KPd5Pb3 [P4/mmm]
functional: r²SCAN
heat of formation: -0.31 eV per atom

Ba3HfTi2O9 [Cm]
functional: r²SCAN
heat of formation: -3.48 eV per atom

RbIn3Br4 [Pmmn]
functional: r2SCAN+rVV10
heat of formation: -1.03 eV per atom

CaRh2B2 [Fddd]
functional: r²SCAN
heat of formation: -0.70 eV per atom

CuSe2Cl [P2_1/c]
functional: r2SCAN+rVV10
heat of formation: -0.38 eV per atom

NaLaVO4 [P4/nmm]
functional: r²SCAN
heat of formation: -2.95 eV per atom

Be2InF7 [P2_1]
functional: r2SCAN+rVV10
heat of formation: -3.22 eV per atom

CaLaCuSi2 [Cmcm]
functional: r²SCAN
heat of formation: -0.64 eV per atom

bismuth orthophosphate [Cmcm]
functional: r²SCAN
heat of formation: -2.02 eV per atom
lab value: BiPO4 (monoclinic, P21/c): formation enthalpy -1173 kJ/mol

indium oxide fluoride [Fddd]
functional: GGA-PBEsol
heat of formation: -1.99 eV per atom

Ba2Ir3Ag [R-3m]
functional: r²SCAN
heat of formation: -0.12 eV per atom

Rb2NiF4 [I4/mmm]
functional: r²SCAN
heat of formation: -2.71 eV per atom

Tm3Cu4Ge4 [Immm]
functional: r²SCAN
heat of formation: -0.69 eV per atom

TlZr2BBr2 [P-3m1]
functional: r²SCAN
heat of formation: -1.07 eV per atom

A-type yttrium sesquioxide
functional: r²SCAN
heat of formation: -3.82 eV per atom
lab value: Y2O3 (Ia-3): formation enthalpy -1905.3 kJ/mol (298 K)

Sr2CoO4 [I4/mmm]
functional: r²SCAN
heat of formation: -2.30 eV per atom

gadolinium(III) nitride [Fm-3m]
functional: r²SCAN
heat of formation: -1.78 eV per atom
lab value: formation enthalpy -331 kJ/mol (rock salt)

SnBO3 [R-3]
functional: r²SCAN
heat of formation: -2.07 eV per atom

CaLu2CF4 [R-3m]
functional: r²SCAN
heat of formation: -3.24 eV per atom

ScIn2 [I4_1/amd]
functional: r²SCAN
heat of formation: -0.46 eV per atom

Nb2OsB2 [P4/mnc]
functional: r²SCAN
heat of formation: -0.67 eV per atom

ZrSn2O6 [Pbcn]
functional: r²SCAN
heat of formation: -2.46 eV per atom

barium monouranate [R-3m]
functional: r²SCAN
heat of formation: -3.37 eV per atom
lab value: BaUO4 (Pbcm): formation enthalpy -1988.2 kJ/mol (298 K)

LaRh4B4 [P4_2/n]
functional: r²SCAN
heat of formation: -0.65 eV per atom

Y2AsI2 [R-3m]
functional: vdW-DF-cx
heat of formation: -1.56 eV per atom

BeGa2O4 [P2_1/m]
functional: r²SCAN
heat of formation: -2.29 eV per atom

monoclinic Ga2S3 [Cc]
functional: r²SCAN
heat of formation: -0.81 eV per atom
lab value: formation enthalpy -122.8 kcal/mol (298 K)

RaPd3 [P-62m]
functional: r²SCAN
heat of formation: -0.33 eV per atom

ThFe2Si2 [I4/mmm], without spin polarization
functional: GGA-PBE
heat of formation: -0.71 eV per atom

RbK2GdV2O8 [P-3m1]
functional: r²SCAN
heat of formation: -2.78 eV per atom

CsPt5 [P6/mmm]
functional: GGA-PBE
heat of formation: 0.08 eV per atom

Ca6WH12 [R-3]
functional: r2SCAN+rVV10
heat of formation: -0.51 eV per atom